Computed values

Q: What does optB88-vdW give for neutral interstitial C in Ti6AuAs2 in P31m, #157 (27-atom cell, μi = μi(pure element)) (remark: doubtful: it includes the strain energy of another functional's geometry)?
A: The defect formation enthalpy ΔHf is 0.71 eV.

Q: What does DFT-PBEsol give for the neutral O vacancy (site 6 of 8) in ordered Mg0.375Cd0.125Zn0.5O in P3m1, #156 (48-atom cell, μi = μi(pure element))?
A: The defect formation enthalpy ΔHf is 4.66 eV.